With r2SCAN, we obtain for Mo5Ti (space group C2/m) a r2SCAN-calculated hydrogen adsorption energy ΔE_H of -0.98 eV.

Calculations on NiHf4Si (space group P4/mcc) with r2SCAN yield a shear modulus G of 53 GPa and an E of 140 GPa.